Calculated properties

orthorhombic Ni<sub>2</sub>O(PO<sub>4</sub>) [Pnma] / DFT-r2SCAN / theoretical band gap: 0.0 eV